Calculated properties

crystal & space group & theory & remark & formation energy [eV/atom] \\
\hline
Th₂NBiO & P3m1 & r2SCAN & - & -2.21 \\
GaAlNi₄Zr₄Sb₂ & I4̄ & SCAN & doubtful: it includes the strain energy of another functional's geometry & -0.84 \\
Ag₂PbSe₂ & I4/mmm & MS2 & - & -0.15 \\
IrZrGe & P6̄m2 & rSCAN & - & -0.87 \\